Calculated properties

- alpha-aluminum(III) oxide [R-3c, rhombohedral], vacancy–La defect pair (V_{O}–La_{Al}), spin-1/2 center with charge -1 and roughly C1 symmetry: DD-PBE0 on HSE06 geometries total spin population on the Al atoms 0.41 electrons, total spin population on the La atoms 0.34 electrons, total spin population on the O atoms 0.25 electrons
- w-aluminium nitride, Sb-for-N substitution, charge q = +2, electron spin 1, symmetry ≈ Cs: HSE total spin population on the Al atoms 0.35 electrons, total spin population on the N atoms 0.77 electrons, total spin population on the Sb atoms 0.88 electrons